DFT results

Within DFT-r2SCAN, an In atom (bonded to 6 O; 3.67 Å from the defect) (the higher in coupling of 2 such) at an O vacancy with one H 2.7 Å away (charge -1; as H on metal; the missing O was bonded to 2 In and 1 Ga; the metals nearest to the vacant site are In at 1.5 Å, Ga at 1.7 Å, In at 2.9 Å, Zn at 3.2 Å and In at 3.3 Å) in amorphous In-Ga-Zn oxide (In:Ga:Zn = 3:1:1) (remark: such values missed their lab check, which had only other elements; a learned potential made the glass; metals trap two of the electrons, and in HSE06 such forms are almost never as stable as charge +1; includes a lasting rearrangement of the glass) is found to have a nuclear quadrupole interaction constant C_Q(¹¹⁵In) of 240 MHz and a ηQ of 0.69.

Within DFT-r2SCAN, an In atom (with a share of the trapped electrons; neighbours O at 2.13, 2.25, 2.26 and 2.40 Å; nearest metal In at 2.89 Å; 1.94 Å from the defect) at an O vacancy with one H 3.7 Å away (charge -1; as H on metal; the missing O was bonded to 3 In; the metals nearest to the vacant site are In at 1.9 Å, In at 2.0 Å, In at 2.4 Å, In at 2.7 Å and Zn at 4.0 Å) in amorphous In-Zn oxide (In:Zn = 5:1) (remark: such values missed their lab check, which had only other elements; a learned potential made the glass; the structure isn't a minimum in HSE06; it may ionize in a larger cell; metals trap two of the electrons, and in HSE06 such forms are almost never as stable as charge +1) is found to have a nuclear quadrupole interaction constant C_Q(¹¹⁵In) of -221 MHz and a ηQ of 0.81.

Within LAK on r²SCAN geometries, an In atom (bonded to 5 O; to 6 O without the defect; 2.92 Å from the defect) at two interstitial H from a split H2 (charge 0; as one H on metal and a hydroxyl; the metals nearest to either H are In at 1.9 Å, In at 2.4 Å, Ga at 2.4 Å, In at 2.5 Å and In at 2.9 Å) in amorphous In-Ga mixed oxide with a molar In-to-Ga ratio of 3:1 (remark: such values missed their lab check, which had only other elements; a learned potential made the glass) is found to have a nuclear quadrupole interaction constant C_Q(¹¹⁵In) of 227 MHz.

An In atom (bonded to 6 O; 3.64 Å from the defect) at interstitial H (charge -1; as H on metal; nearest metals In at 2.0 Å, In at 2.0 Å, Ga at 3.0 Å, Ga at 3.2 Å and In at 3.5 Å) in amorphous In-Ga mixed oxide with a molar In-to-Ga ratio of 2:1 was studied in LAK on r²SCAN geometries (remark: such values missed their lab check, which had only other elements; a learned potential made the glass; usually not the lowest form at this charge; includes a lasting rearrangement of the glass), where its nuclear quadrupole interaction constant C_Q(¹¹⁵In) equals 92 MHz.